First-principles data

monoclinic KTiCl3 (C2/c, no. 15)
functional: r2SCAN+U+rVV10
magnetic moment: 0.00 μB per atom